DFT results

## monoclinic Tl2CaMn2Te4 (C2/m)
optB88-vdW results
calculated VBM–CBM gap: 0.96 eV

## monoclinic C14H18Cu2Cl4N2 (C2/m), on the lattice of C14H18Au2Cl4N2
r2SCAN+D3(BJ) results
calculated VBM–CBM gap: 0.15 eV